{"formula": "trigonal Ge2SnS3", "sg": "P-3m1, #164", "xc": "WC", "cell volume per atom [Å^3/atom]": 20.5}
{"formula": "tetragonal Pt4NiAg", "sg": "P4/mmm, #123", "case": "spin-restricted", "xc": "r²SCAN", "cell volume per atom [Å^3/atom]": 14.8}
{"formula": "trigonal Nb3MoSe2Te6", "sg": "P3m1, #156", "case": "[1-100] axis strained uniaxially by -1.5%", "xc": "rev-vdW-DF2", "cell volume per atom [Å^3/atom]": 24.8}
{"formula": "Cu2ZnSnS2Se2", "sg": "P1", "case": "P1 order with 67% unlike pairs", "xc": "PBEsol", "energy relative to the ordered C2 structure [meV atom⁻¹]": -3.188}
{"formula": "tetragonal La2MnCo3P4", "sg": "P-4m2, #115", "xc": "r²SCAN", "wavenumber of the lowest-lying optical phonon at the Brillouin zone centre (negative if imaginary) [cm-1]": 104.2}
{"formula": "rhombohedral CGa4Cl6O", "sg": "R3m, #160", "xc": "LDA", "hole effective mass m_h* harmonically averaged over directions [mₑ]": 1.133}
{"formula": "tetragonal FeNiAl2", "sg": "P4/mmm, #123", "xc": "EAM (force field)", "remark": "without LO-TO splitting", "ω_max(Γ) [cm-1]": 278}
{"formula": "tetragonal silicon disulfide", "case": "+1.2% [110]/[001] shear strain", "xc": "r2SCAN+D3(BJ)-ATM", "calculated band gap [eV]": 3.40}
{"formula": "monoclinic Pb2Cd2SnSe5", "sg": "C2/m, #12", "xc": "HSE06", "cell volume per atom [Å^3/atom]": 26.4}
{"formula": "orthorhombic ordered InAs0.25Sb0.75", "sg": "I222, #23", "xc": "PET-OMat-S (machine-learned potential)", "wavenumber of the lowest-lying optical phonon at the Brillouin zone centre (negative if imaginary) [cm-1]": 19.27}
{"formula": "monoclinic ordered Y3Ag2Al0.5Ga0.5", "sg": "C2/m, #12", "case": "(010) biaxial strain, ε_∥ = +2.4%, ε_⊥ = 0", "xc": "HSE06", "electronic density of states near the Fermi level (within about 0.4 eV) [states/eV per atom]": 0.616, "elastic strain energy [meV atom⁻¹]": 12.55, "direction-averaged in-plane stress σ_ip (positive for tension) [GPa]": 3.265}
{"formula": "tetragonal silver bismuth sulfide (AgBiS2)", "sg": "P4mm, #99", "xc": "PBEsol+D3(BJ)", "remark": "doubtful: it relaxed to a cell whose proportions differ from the given one's by over 8%; without LO-TO splitting", "ω_max(Γ) [cm-1]": 218}